Task: estimate the r²SCAN with HSE06 band edges result for a Mn dopant on a Si site in silicon carbodiimide nitride (Si<sub>2</sub>CN<sub>4</sub>) [Aea2, #41] (remark: this method missed its lab check on levels).
Answer: 0–0 transition energy for hole capture starting from charge state -2 3.39 eV, relaxation energy E<sub>rel</sub> (hole capture, initial charge -2) 0.81 eV, ⟨ħω⟩ (h⁺ capture, initial q = -2) 93 meV, classical energy barrier for hole capture by multiphonon emission at charge -2 2.06 eV and spectral width of the emission at T = 300 K (h⁺ capture, initial q = -2) 0.66 eV

Task: estimate the RPBE//rev-vdW-DF2 result for the reaction HCOOH* → COOH* + H* on Ru(10-15) precovered with 1.8 (EtCp) per nm² (1.69 nm² cell) (remark: the saddle is mainly another motion than the bond's breaking).
Answer: E<sub>a</sub>,rev (from separately adsorbed products) 0.82 eV

Q: What does DFT (PBEsol) give for the band of the O-H stretch of hydrogen-bonded OH bonded to Hf and Si (one mode per cell) at the reacting site before the step O-HfBr3* + NH3 → O-HfBr2(NH2)* + HBr (earlier: HfBr4 binds at O-H and loses Br as HBr) on low-cristobalite SiO<sub>2</sub>(101) (single-silanol coverage: 4.9 nm⁻²) (1.6 nm² cell) (remark: not checked against measurements)?
A: The integrated IR absorption intensity per cell, polarised along the surface normal is 5.7 km/mol.

Task: estimate the harmonic transition-state theory on optB88-vdW//rev-vdW-DF2 result for the reaction Ni(iPr-amd)2* → Ni(CH3CH(CH2)NC(CH3)NCH(CH3)CH3)(iPr-amd)* + H* on Al/Ni-terminated NiAl(110) precovered with 3.0 C2H5 per nm² (1.64 nm² cell, iPr-amd: N,N'-diisopropylacetamidinate) (remark: the same calculation in rev-vdW-DF2 missed its lab check on clean surfaces' barriers; the surface itself rearranges; may be too fast, as any rise to the separated fragments isn't counted).
Answer: log10 of the rate constant of the forward reaction in s⁻¹ at 200 °C -2.7, log10 of the rate constant of the forward reaction in s⁻¹ at 300 °C 0.0 and log10 of the rate constant of the forward reaction in s⁻¹ at 400 °C 1.9

Task: estimate the r2SCAN meta-GGA result for the Co-for-Al substitution at the Σ11 (113) symmetric [1-10] tilt GB in Al<sub>3</sub>Sc (L1_2) (most stable site, one solute atom per 1.11 nm²).
Answer: closest Co-Al separation at the solute atom 2.60 Å, closest Co-Sc separation at the solute atom 2.85 Å, Q<sub>Bader</sub>(Co solute) -1.05 e, on-site moment of the Co solute by Hirshfeld population analysis 1.52 Bohr magnetons and Voronoi polyhedral volume of the Co solute atom 16.0 Å3

Q: What does HSE06 hybrid DFT give for a Ga dangling bond (backed by two As and one O) near the interface of Al2O3 on cation-terminated In0.5Ga0.5As(001) (0.5 Å into the In0.5Ga0.5As from interface 2, the lower cation-terminated (001) face of In0.5Ga0.5As against Al2O3, total charge 0, reaction: Ga-H + HCl → Ga-Cl + H2) (remark: one path at one site in one model; an end point may not be fully relaxed; not checked against measurements)?
A: The ΔE(∞), reactants and products each at infinite separation is -0.84 eV.

Q: What does ωB97M-V/C-PCM//B3LYP-D4 give for Sn–O bond cleavage in Sn(OH)<sub>3</sub>-OSn(OH)<sub>3</sub> (a cluster model of SnO<sub>2</sub>) by HF<sub>2</sub>⁻ in aqueous solution (no further explicit waters, etchant at 1 mol/L, a path on which the metal first binds the new group) (remark: this method missed its lab check; includes the metal's uptake of water; the metal may hold too few waters; with so few waters the separated reactants lie too high, so the etchant seems too reactive; forms with a further bridge, which can be much lower, were left out)?
A: The Gibbs free energy of the third intermediate (bond intact, new non-water ligand on the metal) relative to the separated reactants at 25 °C is -104.3 kJ mol⁻¹ and the Gibbs free energy of the fourth transition state (Sn-O bond cleavage) relative to the separated reactants at 25 °C is -66.4 kJ mol⁻¹.

Task: estimate the r2SCAN meta-GGA result for the 48 Zn atoms in amorphous gallium zinc oxide with an atomic Ga:Zn ratio of 1:2 (defect-free, quenched sample 5) (remark: not checked against measurements; a learned potential made the glass).
Answer: mean initial-state ΔE<sub>B</sub>(Zn 1s) for the 3 sites with Zn–O coordination number 3 (zero at the mean of all Zn sites) 0.68 eV and mean initial-state ΔE<sub>B</sub>(Zn 1s) for the 43 sites with Zn–O coordination number 4 (zero at the mean of all Zn sites) -0.05 eV

Q: What does r²SCAN+rVV10 give for the reaction O-H* + SiCl4 → O-SiCl3* + HCl (first ligand exchange) on hydroxylated bixbyite In<sub>2</sub>O<sub>3</sub>(111), with 3.4 bridging OH per nm² (1.78 nm² cell)?
A: The ΔZPE (separated reactants → separated products) is -0.10 eV.

Q: What does HSE06 on r²SCAN geometries give for an O atom (bonded to 3 In and 1 Zn at 2.03 to 2.24 Å) in amorphous In-Ga-Zn oxide (In:Ga:Zn = 3:1:1) (defect-free, quenched sample 7) (remark: such values missed their lab check; a learned potential made the glass)?
A: The ¹⁷O C_Q is 2.35 MHz.

Task: estimate the r2SCAN meta-GGA result for vanadium(IV) carbide (VC) [Fm-3m, #225] (in tension along [100], other stresses relaxed).
Answer: transverse strain along [010] at 1% tensile strain -0.2 % and transverse strain along [010] at 2.5% tensile strain -0.4 %

Q: What does DFT (PBEsol) give for randomly placed Cl atoms on Si sites in ZrSi2 [Cmcm] (5.9 per 100 lattice sites, or 9% of the Si sites)?
A: The RMS atomic displacement from lattice sites is 0.13 Å and the largest principal strain against the perfect crystal at equal volume, in any cell, uncertain by up to 2 points is 0.5 %.

Task: estimate the DFT-LDA result for monolayer SnSiSe<sub>2</sub> in the SnS structure, Si and Se on top, Sn and Se at the bottom (in a form with no polar shift, on its own relaxed lattice) (remark: not checked against measurements).
Answer: total energy minus that of the polar form 80.15 meV per 4-atom cell

Q: What does RPBE//rev-vdW-DF2 give for the elementary step *HCOOH → *COOH + *H on Rh(211) in the presence of 1.7 adsorbed MeCp per nm² (1.78 nm² cell) (remark: the layer has a lower arrangement that the search missed; no saddle, as the path falls straight to the products)?
A: The proposed-path barrier height above the adsorbed initial state is 0.12 eV and the proposed-path peak energy vs. separately adsorbed products is 1.02 eV.

Q: What does r²SCAN+rVV10 give for Ruddlesden-Popper-type Ba<sub>4</sub>Ti<sub>3</sub>O<sub>10</sub> (stress-free, space group Fmm2) (remark: not checked against measurements)?
A: The fraction of O character at the top of the valence band is 0.98, the Ti character of the CBM is 0.90 and the O character of the CBM is 0.09.

Task: estimate the DD-r²SCAN result for the vacancy–S complex (V<sub>O</sub>–S<sub>O</sub>) in monoclinic gallium sesquioxide (on the O site with 3 Ga neighbours at a mean 1.91 Å and the O site with 3 Ga neighbours at a mean 1.91 Å, net spin 1 μB at charge +1 and 0 μB at charge 0, in a metastable form at charge 0) (remark: one charge is never the lowest (negative U); one vibration describes it poorly; such barriers missed their lab check, and real ones can be far lower).
Answer: E<sub>b</sub>,n (classical, CC diagram, q = +1 before capture) 0.08 eV and ΔE<sub>b</sub> for e⁻ capture (Marcus), initial charge state +1 0.00 eV

Task: estimate the DD-PBE0 on HSE06 geometries result for the Sr–N complex (Sr<sub>Hf</sub>–N<sub>O</sub>) in hafnium zirconate (HfZrO<sub>4</sub>) [Pc, #7] (polar orthorhombic phase, Hf and Zr in alternate (001) planes, charge +2, spin 1/2, on the O site with 2 Hf and 1 Zr at a mean 2.11 Å, about C1 symmetry, nucleus: Zr with 7 O at 2.05 to 2.44 Å, 3.3 Å from the atom with the most spin).
Answer: ⁹¹Zr nuclear quadrupole coupling constant (NQCC) -58.5 MHz and net spin within the atom's Voronoi cell 0.007 electrons

Task: estimate the rev-vdW-DF2 result for the bond-breaking step CH<sub>3</sub>NH<sub>2</sub>* → CH<sub>3</sub>* + NH<sub>2</sub>* on the Al/Cu-terminated (101) slab of θ-CuAl<sub>2</sub> (remark: this method missed its lab check).
Answer: barrier height from the adsorbed reactant to the transition state 1.69 eV and E<sub>TS</sub> relative to the gas-phase reactant 0.63 eV

Task: estimate the r²SCAN+rVV10 result for a polar Pca2_1 Hf<sub>0.5</sub>Zr<sub>0.5</sub>O<sub>2</sub>(001) slab between the (110) faces of two molybdenum electrodes shorted together (8 cation planes thick, ordered alloy, bcc Mo strained to fit the film, abrupt single-domain model, polarization counted from cubic fluorite, with Nb in place of the metal of the electrode's first plane at its top interface, polarized toward the top interface, at the interface that the polarization points away from) (remark: not checked against measurements).
Answer: O(film)–Mo(electrode) contacts per unit interface area 18.9 per nm², shortest distance from a film oxygen atom to an electrode molybdenum atom 2.07 Å, interatomic distance averaged over O(film)···Mo(electrode) contacts 2.19 Å, Hf(film)–Mo(electrode) contacts per unit interface area 12.6 per nm², shortest distance from a film hafnium atom to an electrode molybdenum atom 2.94 Å and interatomic distance averaged over Hf(film)···Mo(electrode) contacts 3.40 Å

Task: estimate the HSE06 ΔSCF on r²SCAN geometries result for F on O's site next to F on O's site in cubic Sc2O3 [Ia-3] (charge -2, atom: F with 3 Sc at 2.13 to 2.19 Å, 1 F at 2.38 Å and 3 O at 2.40 to 2.74 Å, part of the defect) (remark: such values missed their lab check, which had only other elements).
Answer: F 1s binding energy minus that of fluorine substituting for oxygen in charge state +1 -2.58 eV

Task: estimate the r²SCAN ΔSCF on r²SCAN+rVV10 geometries result for a C atom (bonded to 2 H and 2 C; one of 2 alike) of intact adsorbed BuOH on ZrO<sub>2</sub>(-111) (monoclinic, hydroxylated, bridging OH at 4.5 nm⁻²) (coverage 0.75 per nm²) (remark: its lab check passed, but had no case like this; a bond of the surface opens).
Answer: C 1s BE (vs. E<sub>vac</sub> of the adsorbate-free surface, one-point calibration to experiment) 289.95 eV

Task: estimate the DFT (PBEsol) result for the boron-containing Σ = 13 (510)[001] symmetrical tilt boundary in body-centred cubic W (1.3 solute atoms per nm²) (remark: the same calculation in r2SCAN missed its lab check).
Answer: ΔE<sub>seg</sub> of the lowest-energy segregation site vs. the most stable bulk W site (negative = favourable) -4.68 eV

Task: estimate the r2SCAN meta-GGA result for an In atom (bonded to 5 O; 2.97 Å from the defect) at interstitial H (charge +1; as a hydroxyl; nearest metals In at 2.6 Å, Zn at 2.7 Å, In at 2.8 Å, Zn at 2.9 Å and In at 3.0 Å) in amorphous oxide with a metal composition of In:Ga:Zn = 1:2:1 (remark: not checked against measurements; a learned potential made the glass; without the cell's charged background, about 0.2 eV higher per unit of positive charge; with the core hole its sign may differ).
Answer: In 1s binding energy shift without final-state effects, relative to the In average in the defect-free film -0.05 eV and initial-state In 1s core-level binding energy shift relative to the same atom in the defect-free structure 0.00 eV

Q: What does TASK give for extra H atom at an interstitial site near the amorphous Al<sub>2</sub>O<sub>3</sub>/amorphous Si<sub>3</sub>N<sub>4</sub> interface (1.1 Å into the amorphous Si3N4 from interface 2, bonded to 1 O at charge +1, bonded to 1 Al + 1 Si at charge -1) (remark: one site in one model; its depth differs with its charge; the same calculation in HSE06 missed its lab check)?
A: The defect level (+1/-1) above E<sub>V</sub> of a-Si<sub>3</sub>N<sub>4</sub> is 1.10 eV.